Computed values

When MgLuNi2P2 [P-3m1] is calculated with HSEsol, the calculated electronic band gap is 0.0 eV.
When KHCl2 [I4/mcm] is calculated with DFT-r2SCAN (remark: without LO-TO splitting), the highest phonon wavenumber at q = 0 (without LO–TO splitting) is 882 cm-1.
We ran DFT-r2SCAN on K2P2PbSn [P3m1, #156] and found that its cell volume per atom is 30 A^3/atom.
When AlBi5Ga5P [P3m1, #156] is calculated with DFT-r2SCAN, the E_f is 0.0 eV per atom.